Simulation summary

antimonselite (Sb₂Se₃), Ag interstitial (Agᵢ) by r2SCAN+rVV10 → Q_Bader(Ag), q = +3 0.32 e, Q_Bader(Ag), q = +1 0.27 e, Q_Bader(Ag), q = -1 0.10 e
BiSbTe₃ (P2/m, no. 10), Ag substitutional on Sb (Ag_Sb), atomically ordered alloy by r2SCAN+rVV10 → Q_Bader(Ag), q = -2 0.13 e